Mo (Im-3m), Ni randomly substituted for Mo, N_defects/N_sites = 12.0/100
functional: LDA on PBEsol geometries
N(EF): 0.80 states/(eV atom)

amorphous SiO2 on amorphous InGaZnO4, Zn atom (bonded to 4 O at 1.88 to 2.08 Å; 2.0 Å from the defect's centre; 1.1 Å into the amorphous InGaZnO4 from the interface) at an O vacancy (charge +2; 2.2 Å into the amorphous InGaZnO4 from the interface) in a stack
functional: HSE06 ΔSCF
remark: atoms' shifts narrowly missed their lab check; one small model of the interface; includes a wider rearrangement of the stack; an unsure alignment; the defect has rebonded away from its first site
Zn 2p XPS peak shift toward higher binding energy from the average position inside the amorphous InGaZnO4 before the defect is introduced: 0.02 eV

bare W(110) surface, Co atom (in C11H10Co2O5; bonded to 5 C and Co, and to W of the surface) of the adsorbed product of the step CCTBA → CO* + C11H10Co2O5* (CCTBA dissociates at its Co-C bond), adsorption density 0.88 nm⁻²
functional: r2SCAN on r2SCAN+rVV10 geometries
remark: the product may have lower forms
Co Bader charge (ground state): 0.42 e
Bader atomic charge q(Co) in the core-hole final state, hole charge counted: 0.30 e
increase in the adsorbate's Bader electron population with the core hole (an overestimate of the charge transfer): 0.99

a-In–Ga–Zn–O with cation ratio In:Ga:Zn = 1:1:4, Zn atom (neighbours O at 1.88, 1.92 and 2.03 Å; nearest metal Zn at 2.64 Å; 1.77 Å from the defect) at an O vacancy with one H 2.3 Å away (charge 0; as H on metal; the missing O was bonded to 1 In and 3 Zn; the metals nearest to the vacant site are Zn at 1.7 Å, Zn at 1.8 Å, Zn at 1.8 Å, In at 2.3 Å and Ga at 3.6 Å)
functional: LAK on r2SCAN geometries
remark: not checked against measurements; a learned potential made the glass; it may ionize in a larger cell; the isotropic part lacks core polarization; this form is never the stable one in HSE06
A_iso(⁶⁷Zn): 120 MHz
principal ⁶⁷Zn hyperfine coupling constant of smallest magnitude: 108 MHz
⁶⁷Zn hyperfine principal value (intermediate in magnitude): 113 MHz
largest-magnitude principal value of the ⁶⁷Zn hyperfine tensor: 140 MHz

monoclinic ZrO2(-111) hydroxylated to 4.5 bridged OH groups/nm², surface O atom (bonded to Zr, and to Al of the adsorbate; accepting an H bond from O; 0.3 Å above the adsorbate-free surface's top heavy atom) beside the adsorbed product of the step O-H* + AlMe2Cl → O-AlMeCl* + CH4, adsorption density 0.75 nm⁻²
functional: r2SCAN on r2SCAN+rVV10 geometries
remark: the product may have lower forms
O Bader charge (ground state): -1.43 e
Bader atomic charge q(O) in the core-hole final state, hole charge counted: -0.84 e

gas-phase dissociative ionization e⁻ + V(OH)(OEt)3 → V(OH)(OEt)2⁺ + OEt + 2 e⁻
functional: r2SCAN-D4//ωB97X-D3(BJ)
remark: not checked against measurements; a structure keeps a stray imaginary mode
0 K thermochemical limit for the reaction: 10.00 eV

Sb_1 on Al(100)
functional: r2SCAN+rVV10
remark: not checked against measurements
Eb of the adatom relative to the free atom (negative = bound): -3.700 eV

diamond cubic Si, complex formed by an indium substitutional and an interstitial nickel atom, overall spin moment 1 μB when the defect charge is 0, 0 μB when it is -1, metastable arrangement when it is -1
functional: HISS
remark: this method missed its lab check
(0/-1) level relative to the valence band maximum: 1.04 eV
(0/-1) level's depth below the conduction band minimum: 0.38 eV